PBEsol on HSE06 geometries predicts that the Ga_Mg-Ga_Mg associate in MgO (charge -1, spin 1/2, about C2h symmetry, nucleus: Mg with 6 O at 2.01 to 2.12 Å, 4.45 Å from the atom with the most spin, mean of 2 alike) (remark: this charge is never the stable one; the isotropic part lacks core polarization) has an isotropic part of the ²⁵Mg hyperfine tensor of -2.69 MHz and a ²⁵Mg axial hyperfine parameter b (A∥ = a + 2b) of -0.25 MHz. PBEsol on HSE06 geometries predicts that Al on Ga's site next to Mg on Ga's site in beta-Ga2O3 (C2/m) (charge +1, spin 1, on the Ga site with 6 O at a mean 2.00 Å and the Ga site with 6 O at a mean 2.00 Å, about C1 symmetry, nucleus: Mg with 6 O at 1.96 to 2.16 Å, part of the defect, 2.14 Å from the atom with the most spin) (remark: the isotropic part lacks core polarization) has an isotropic part of the ²⁵Mg hyperfine tensor of 1.61 MHz and a ²⁵Mg axial hyperfine parameter b (A∥ = a + 2b) of 0.05 MHz. r²SCAN on HSE06 geometries gives the Mg_Al-Be_Al associate in AlN (charge -1, spin 1/2, about Cs symmetry, nucleus: Mg with 4 N at 1.98 to 2.20 Å, part of the defect, 2.2 Å from the atom with the most spin) (remark: the isotropic part lacks core polarization) an isotropic part of the ²⁵Mg hyperfine tensor of 4.00 MHz and a ²⁵Mg axial hyperfine parameter b (A∥ = a + 2b) of -2.10 MHz. r²SCAN on HSE06 geometries predicts that the K_i-Mg_Si associate in low quartz (O2Si) (charge 0, spin 1/2, about C1 symmetry, nucleus: Mg with 4 O at 1.82 to 2.03 Å, part of the defect, 1.88 Å from the atom with the most spin) (remark: HSE06, which gave the structure, may spread the hole too far; the isotropic part lacks core polarization) has an isotropic part of the ²⁵Mg hyperfine tensor of 3.69 MHz and a ²⁵Mg axial hyperfine parameter b (A∥ = a + 2b) of -0.22 MHz. DFT-HSE06 predicts that the Ti_Zr-Mg_Zr associate in monoclinic O2Zr (#14) (charge -1, spin 1/2, about C1 symmetry, nucleus: Mg with 6 O at 2.10 to 2.27 Å, part of the defect, 2.17 Å from the atom with the most spin) (remark: this charge is never the stable one; the isotropic part lacks core polarization) has an isotropic part of the ²⁵Mg hyperfine tensor of 2.23 MHz and a ²⁵Mg axial hyperfine parameter b (A∥ = a + 2b) of -0.26 MHz. DFT-HSE06 predicts that the Sr_Hf-Mg_Hf associate in ordered Hf0.5Zr0.5O2 (#7) (polar orthorhombic phase, Hf and Zr in alternate (001) planes, charge -1, spin 1/2, about C1 symmetry, nucleus: Mg with 7 O at 1.92 to 2.31 Å, part of the defect, 2.13 Å from the atom with the most spin) (remark: this charge is never the stable one; the isotropic part lacks core polarization) has an isotropic part of the ²⁵Mg hyperfine tensor of 2.22 MHz and a ²⁵Mg axial hyperfine parameter b (A∥ = a + 2b) of -0.25 MHz. DFT-HSE06 predicts that Mg_B in h-BN (#194) (at the measured lattice, charge 0, spin 1/2, about C1 symmetry, nucleus: Mg with 4 N at 1.90 to 2.17 Å, part of the defect, 1.99 Å from the atom with the most spin) (remark: the isotropic part lacks core polarization) has an isotropic part of the ²⁵Mg hyperfine tensor of 8.66 MHz and a ²⁵Mg axial hyperfine parameter b (A∥ = a + 2b) of -0.86 MHz. DFT-HSE06 gives Mg_Ge in α-quartz GeO2 (#152) (charge +2, spin 2, about C1 symmetry, nucleus: Mg with 5 O at 2.00 to 2.24 Å, part of the defect, 3.42 Å from the atom with the most spin) (remark: a lower, rearranged state exists; the ground state is unsure; the isotropic part lacks core polarization) an isotropic part of the ²⁵Mg hyperfine tensor of 2.25 MHz and a ²⁵Mg axial hyperfine parameter b (A∥ = a + 2b) of 0.05 MHz. PBEsol on HSE06 geometries gives Mg on C's site next to interstitial H in C (Fd-3m) (charge +1, spin 1, about C3v symmetry, nucleus: Mg with 1 H at 1.58 Å and 10 C at 1.82 to 2.59 Å, part of the defect, 1.82 Å from the atom with the most spin) (remark: the isotropic part lacks core polarization) an isotropic part of the ²⁵Mg hyperfine tensor of 6.52 MHz and a ²⁵Mg axial hyperfine parameter b (A∥ = a + 2b) of 2.84 MHz. r²SCAN on HSE06 geometries gives the P_Si-Mg_Si associate in 4H-CSi (4H polytype, charge +1, spin 1, on the quasi-cubic site of Si and the quasi-cubic site of Si, about C1 symmetry, nucleus: Mg with 4 C at 2.08 to 2.15 Å, part of the defect, 2.15 Å from the atom with the most spin) (remark: the isotropic part lacks core polarization) an isotropic part of the ²⁵Mg hyperfine tensor of 4.26 MHz and a ²⁵Mg axial hyperfine parameter b (A∥ = a + 2b) of 1.61 MHz. PBEsol on HSE06 geometries gives Mg on Si's site next to Si on N's site in beta-Si3N4 (P63/m) (charge 0, spin 1/2, on the N site with 3 Si at a mean 1.73 Å, about Cs symmetry, nucleus: Mg with 3 N at 2.12 to 2.18 Å and 1 Si at 2.45 Å, part of the defect, 2.53 Å from the atom with the most spin) (remark: the isotropic part lacks core polarization) an isotropic part of the ²⁵Mg hyperfine tensor of 1.32 MHz and a ²⁵Mg axial hyperfine parameter b (A∥ = a + 2b) of -3.21 MHz. DFT-HSE06 predicts that the V_P-Mg_In associate in InP (charge +1, spin 1/2, about C3v symmetry, nucleus: Mg with 3 P at 2.46 Å, part of the defect, 4.65 Å from the atom with the most spin) (remark: this charge is never the stable one; the isotropic part lacks core polarization) has an isotropic part of the ²⁵Mg hyperfine tensor of 0.15 MHz and a ²⁵Mg axial hyperfine parameter b (A∥ = a + 2b) of -0.30 MHz.